First-principles data

Q: What does PET-OMat-S (machine-learned potential) give for Zr3TiNb2Sb2 (I4mm)?
A: The heat of formation is -0.35 eV atom⁻¹.

Q: What does MS0 give for BaInTeO6 (P312, #149)?
A: The D(E) averaged from about 0.2 eV below to about 0.2 eV above EF is 1.020 states/eV per atom.

Q: What does PBEsol+SOC give for TbB12(001) surface (Fm-3m, #225) (slab thickness = 7.4 Å)?
A: The total magnetic moment per atom is 0.43 Bohr magnetons per atom.

Q: What does DFT (PBEsol) give for neutral Cd on the Te site (Cd_Te) (site 4 of 6) in BeCd3Zn2Te6 (P1, #1) (24-atom supercell)?
A: The calculated electronic gap between occupied and empty levels is 0.000 eV.

Task: estimate the DFT (r2SCAN) result for CaCdPb (P-62m, #189).
Answer: D(E) averaged from about 0.2 eV below to about 0.2 eV above EF 0.166 states/eV per atom

Q: What does HSE03 give for the (100) surface of CaAl2Te4 (P4/nbm) (12.0 Å film)?
A: The calculated band gap Eg is 2.24 eV.

Task: estimate the DFT (r2SCAN) result for a neutral native Ni interstitial (Ni_i) in LaPtNiAl (R3m, #160) (32-atom supercell).
Answer: D(E) averaged from about 0.4 eV below to about 0.4 eV above EF 0.564 states/eV per atom

Task: estimate the DFT (r2SCAN) result for Sc2HfB6 (P6/mmm, #191).
Answer: D(E) averaged from about 0.4 eV below to about 0.4 eV above EF 0.232 states/eV per atom

Task: estimate the hybrid DFT (HSE06) result for a neutral In-site vacancy (V_In) (site 2 of 5) in In5Ga2P4As3 (Cm, #8) (42-atom supercell).
Answer: calculated largest eigenvalue gap in the neighborhood of the Fermi level 0.773 eV and calculated electronic gap between occupied and empty levels 0.000 eV

Task: estimate the hybrid DFT (HSE06) result for the (010) surface of MgHg2Te3 (Imm2) (6.9 Å film).
Answer: IP 5.86 eV

Q: What does AM05 give for In2MnHfTiS6 (C2)?
A: The total magnetic moment per atom is 0.45 Bohr magnetons per atom.

Q: What does SevenNet-0 (machine-learned potential) give for Ti2FeIr (Fm-3m, #225)?
A: The volume per atom is 14.2 Å³ per atom.

Q: What does PET-OMat-S (machine-learned potential) give for a Cu substitutional on Fe (Cu_Fe) (next to 6 Fe, 5 Mn and 3 Ni) in Mn3Fe3Ni (R3m, #160) (1 out of 12)?
A: The ΔE_sub is 0.64 eV.

Q: What does r²SCAN+SOC give for a Sb substitutional on As (Sb_As) in skutterudite IrAs3 (1 out of 24)?
A: The ΔE_sub is 0.48 eV.

Task: estimate the hybrid DFT (HSE06) result for a neutral Se vacancy (site 1 of 5) in a sheet of TiSn4Se10 (30-atom cell, from the pure elements) (remark: doubtful: it includes the strain energy of another functional's geometry).
Answer: ΔEf 1.10 eV

Task: estimate the DFT (r2SCAN) result for Cd6SSe5(010) surface (Cmmm, #65) (slab thickness = 16.8 Å).
Answer: IP 5.25 eV

Task: estimate the DFT (r2SCAN) result for an Al substitutional on Sn (Al_Sn) (next to 3 S and 3 Se) in Pb3Sn3S4Se2 (P-1, #2) (1 out of 9) (remark: doubtful: the cells may differ in a second way, such as a distortion that only some of them made, so their differences needn't come from the stated change).
Answer: ΔE_sub -0.55 eV

Q: What does hybrid DFT (HSE06) give for AlSb(110) surface (P42/mnm, #136) (slab thickness = 13.3 Å)?
A: The calculated Eg (direct) is 1.228 eV.
Measurements on AlSb (F-43m) find a smallest direct gap of 2.22 eV (single crystal, 300 K, p-type, electroreflectance).

Task: estimate the hybrid DFT (HSE06) result for a Zn substitutional on Al (Zn_Al) (site 4 of 5) in La2AgAl7 (P4mm, #99) (1 out of 28).
Answer: ΔE_sub -0.20 eV

Task: estimate the HISS result for Al2MnWO8 (Cmmm, #65).
Answer: CBM effective mass 0.56 mₑ

Task: estimate the DFT (LDA) result for a neutral Rh vacancy (next to 2 Pd, 8 Rh and 2 Ru) in RuRh6Pd (P4/mmm) (32-atom cell).
Answer: D(E) averaged from about 0.4 eV below to about 0.4 eV above EF 1.290 states/eV per atom

Q: What does DD-RSH-CAM give for a neutral native Ca interstitial (Ca_i) in Ca4Sb2S (I-42d, #122) (28-atom supercell) (remark: doubtful: the moment doesn't fit the electron count, so bands are partly filled on this k-mesh)?
A: The total spin magnetic moment of the cell is 1 μ_B and the largest atomic spin magnetic moment is 0.107 μ_B.

Q: What does DFT (r2SCAN) give for a neutral Ag-site vacancy (V_Ag) (next to 4 Ag, 8 Ba and 2 Pd) in Ba6PdAg5 (C2/m, #12) (36-atom supercell)?
A: The average outward relaxation of the first-neighbor shell around the defect is 0.008 angstrom and the maximum change in position of a host atom is 0.019 angstrom.

Q: What does DFT (r2SCAN) give for Nb7Ru (I4/mmm, #139)?
A: The heat of formation is -0.15 eV atom⁻¹.